DFT results

At the r²SCAN level, MnFe$_8$Pt$_2$Pd (Amm2, #38) (remark: not the ground state) shows a volume of 13.3 Å³ per atom. According to PET-OMat-S (machine-learned potential), CSi$_7$ (R$\bar{3}$m, #166) has a volume of 18.7 Å³ per atom. At the PBEsol level, SrS$_3$ (Aea2, #41) (biaxially strained by +2.4% in the (001) plane) (remark: doubtful: two programs disagree under PBEsol) shows a mean electron effective mass of 0.69 electron masses. According to r²SCAN, ZnHg$_4$Se$_2$Te$_3$ (I$\bar{4}$m2, #119) (biaxially strained by -1% in the (001) plane) has a lattice constant a of 4.432 Å, a lattice constant c of 32.11 Å, a density of 7.417 g/cm³, a mean distance to the nearest neighbour of 2.698 Å, a shortest distance from Se to its first shell of neighbours of 2.697 Å and a longest distance from Se to its first shell of neighbours of 2.699 Å. At the MACE-MPA-0 (machine-learned potential) level, SnSi$_8$C (R3m, #160) (remark: without LO-TO splitting) shows a highest zone-center phonon frequency of 693 cm⁻¹. According to r²SCAN, ZrNbPt$_2$Pd$_4$ (P4/mmm, #123) has a volume of 15.8 Å³ per atom. At the PET-MAD-S 1.6 (machine-learned potential) level, Fr$_8$Pd$_4$Bi$_3$Sb (Imm2, #44) shows a lowest optical phonon at the zone centre (negative if imaginary) of 23.62 cm⁻¹. At the SevenNet-0 (machine-learned potential) level, K₂AgCuTe₂ (P-6m2) shows an elastic constant C44 of 7.81 GPa, a Poisson's ratio (Hill average) of 0.300, a longitudinal speed of sound in a polycrystal of 3.080 km/s, a transverse speed of sound in a polycrystal of 1.645 km/s and an elastic Debye temperature of 172.9 K. According to PBEsol, In$_4$SiS$_4$ (Cc, #9) (-2% [010] uniaxial strain) has a mean electron effective mass of 0.31 electron masses. At the HSE06 level, Al5GaN5As (P1) shows a volume of 12.1 Å³ per atom. At the r²SCAN level, Cu3AsS4 (P-43m) (-1.6% biaxial strain in the (001) plane) shows a density of 4.555 g/cm³, a mean distance to the nearest neighbour of 2.262 Å, a shortest distance from As to its first shell of neighbours of 2.288 Å, a longest distance from As to its first shell of neighbours of 2.288 Å and a strain normal to the (001) plane of 1.981 %. Experiment gives unstrained Cu3AsS4 (enargite, Pmn21) a density of 4.4 g/cm³ (X-ray cell). According to SevenNet-0 (machine-learned potential), VNiAs (Pnma, #62) has a volume of 13.1 Å³ per atom. According to HSE06@PBE, SnGeSi$_4$N$_8$ (Pm, #6) (+1% strain along the [100] axis, no transverse cell relaxation) has a theoretical band gap of 4.20 eV. According to r²SCAN, Mn$_3$In$_2$Si (Cmmm, #65) (remark: doubtful: the cells may differ in a second way, such as a distortion that only some of them made, so their differences needn't come from the stated change) has a mean distance from the In site to its 12 nearest neighbours of 2.964 Å. At the r²SCAN level, In$_4$NPSb$_2$ (R3m, #160) (biaxially strained by -1.5% in the (0001) plane) shows a density of states within about 0.2 eV of the Fermi level of 0.152 states/eV per atom, an energy relative to the unstrained cell of 4.083 meV/atom and a mean in-plane stress, positive in tension of -1.496 GPa. At the r²SCAN level, Cu3SeF8 (C222) shows a largest spin moment on one atom of 0.360 μB. At the rMS-RPBEl level, NbIr2Co (P4/mmm) shows a density of states within about 0.2 eV of the Fermi level of 0.453 states/eV per atom and a mean Fermi velocity of 5.030 10⁵ m/s. According to HSE06, PbZn$_2$SnTe$_4$ (Pmmm, #47) (remark: doubtful: the average over energy may be far from the value at the Fermi level itself, and can even change the other way) has a density of states within about 0.2 eV of the Fermi level of 0.161 states/eV per atom. At the HSE06 level, Ti$_3$Pd$_2$PtIn$_3$ (P$\bar{6}$2m, #189) (+2.4% [0001] uniaxial strain) shows a net magnetic moment of 0.30 μB per atom. At the rev-vdW-DF2 level, AsNS$_2$F$_6$ (C2/m, #12) shows a volume of 15.6 Å³ per atom. According to r2SCAN-L, RbAg$_2$AuS$_2$ (C2/m, #12) (C2/m ordered phase, 33% dissimilar pairs) (remark: doubtful: it includes the strain energy of another functional's geometry) has an energy relative to the C2/m order with 67% unlike pairs of 7.436 meV/atom. According to BEEF-vdW, CoFeAl (I4mm, #107) has a theoretical band gap of 0.00 eV. At the LDA level, Si$_2$CP$_4$ (Aea2, #41) (remark: doubtful: it includes the strain energy of another functional's geometry) shows a formation energy of 0.39 eV per atom. At the PBEsol level, Li$_7$Nb$_{12}$N$_{24}$ (P$\bar{1}$, #2) shows a bulk modulus of 91 GPa.